Calculated properties

Crystal, Symmetry, Functional, Result
Ca4O3F2, C2/m, r2SCAN, minimum Ca–O interatomic distance 2.28 Å; minimum Ca–F interatomic distance 2.33 Å
PtZr2, I4/mcm, r2SCAN, elastic stiffness constant C11 199 GPa; elastic stiffness constant C12 152 GPa; elastic stiffness constant C13 96.7 GPa; elastic stiffness constant C33 242 GPa; elastic stiffness constant C44 31.0 GPa; elastic stiffness constant C66 7.4 GPa
Ba3TeSe2, Immm, r²SCAN+rVV10, DOS effective mass md* of the conduction band 0.91 mₑ; NC (300 K) 2.2e+19 cm^-3; CB1–CB2 separation 0.43 eV; effective mass (holes) 0.75 mₑ; density-of-states mass md* for holes 0.90 mₑ; valence-band effective DOS at 300 K 2.1e+19 cm^-3
W2BiEuO9, Pnma, HSE06, calculated direct gap Eg^dir 2.78 eV
VMnLa2O6, P21/c, r²SCAN+U, manganese site moment 4.10 Bohr magnetons; vanadium site moment 0.94 Bohr magnetons
Y2Au3Ga4Al, P-4m2, r2SCAN, number of electrons in occupied 4p states per Ga atom 2.5; centre of gravity of the occupied Ga 4p states with respect to the Fermi energy -3.38 eV; number of electrons in occupied 3p states per Al atom 2.2; centre of gravity of the occupied Al 3p states with respect to the Fermi energy -4.08 eV
Zr6AlN4, Cmcm, r2SCAN, unscreened free-carrier plasma energy ħω_p 3.04 eV; smallest principal Drude plasma energy ħω_p 2.31 eV; lowest-energy plasmon 15.54 eV; plasmonic quality factor −ε1/ε2 at 633 nm 0.24; percentage of solar radiation absorbed by an opaque slab 43 %; light transmittance τv of a 10 nm layer 30 %
Ta2ZnAl3, P63/mmc, r2SCAN, unscreened free-carrier plasma energy ħω_p 3.87 eV; smallest principal Drude plasma energy ħω_p 3.59 eV; lowest-energy plasmon 18.87 eV; percentage of solar radiation absorbed by an opaque slab 45 %; light transmittance τv of a 10 nm layer 22 %; hyperbolic bandwidth 0.00 eV